| formula | symmetry | method | result |
|---|---|---|---|
| Rb3Bi2ScS6 | C2/m | r2SCAN+rVV10 | effective electron mass in the a direction 0.40 m0; effective electron mass in the b direction 0.43 m0; me* (⊥ ab) 8.1 m0 |
| TlBa2AcF8 | I-4m2 | r2SCAN | formation energy per atom -3.90 eV atom⁻¹ |